## interstitial H in amorphous In-W-O with an In/W atomic ratio of 5/1, simulation cell of 165 atoms, sample ID 5, Fermi level at the conduction band bottom, energies vs. ½H2
HISS results
remark: a learned potential made the glass; not checked against measurements
defect formation energy at the lowest-energy site, q = +1: -0.45 eV
formation energy E_f at the most favorable site for charge -1, with the -1 state restricted to the hydride: 0.08 eV
defect formation energy at the lowest-energy site (q = -1, OH beside two trapped electrons): -0.61 eV

## interstitial H in amorphous In2O3 (in cells of 150 atoms), 150-atom sample no. 1, Fermi level at the conduction band minimum, against ½H2
HSE06 (relaxed in HSE06) results
remark: a learned potential made the glass; not checked against measurements; includes a lasting rearrangement of the glass
defect formation energy at the lowest-energy site (q = -1, OH beside two trapped electrons): -0.19 eV